Computed values

amorphous 1:3:2 indium-gallium-zinc oxide, O atom (neighbours Ga at 1.89 Å (which has 4 O), Zn at 1.93 Å (3 O), Ga at 1.96 Å (5 O); 2.99 Å from the defect) at an O vacancy (charge 0; the missing O was bonded to 2 Ga and 1 Zn; nearest metals Ga at 1.5 Å, Ga at 1.6 Å, Zn at 1.9 Å, Ga at 3.5 Å and Zn at 3.5 Å), 1 eV broadening, energy scale calibrated to ZnO's measured peak
functional: r2SCAN with half a core hole
remark: such values missed their lab check; a learned potential made the glass
location of the 5th of 5 maxima in the O K-edge absorption cross-section: 543.5 eV

amorphous 1:4:1 indium-gallium-zinc oxide, O atom (neighbours Ga at 1.85 Å (which has 4 O), Zn at 1.89 Å (4 O), In at 2.05 Å (5 O); 3.82 Å from the defect) at an O vacancy (charge +2; the missing O was bonded to 1 In and 2 Ga; nearest metals Ga at 1.7 Å, Ga at 2.1 Å, In at 2.8 Å, Zn at 3.0 Å and Ga at 3.4 Å), 1 eV broadening, energy scale calibrated to ZnO's measured peak
functional: r2SCAN with half a core hole
remark: such values missed their lab check; a learned potential made the glass
location of the 5th of 5 maxima in the O K-edge absorption cross-section: 547.1 eV